{"compound": "HfO2", "space_group": "Pca21", "system": "C on O's site next to a vacancy of O, charge +3, spin 1/2, on the O site with 3 Hf at a mean 2.10 Å and the O site with 4 Hf at a mean 2.18 Å, about C1 symmetry, nucleus: Hf with 7 O at 2.03 to 2.26 Å, 4.72 Å from the atom with the most spin", "method": "DFT-HSE06", "remark": "the electron may be partly the host's own; the isotropic part lacks core polarization", "hafnium-177 hyperfine interaction tensor eigenvalue closest to zero [MHz]": 12.7, "principal component of A(¹⁷⁷Hf) with the second-largest magnitude [MHz]": 12.9, "¹⁷⁷Hf HFC principal value A_ii (greatest in magnitude) [MHz]": 15.1}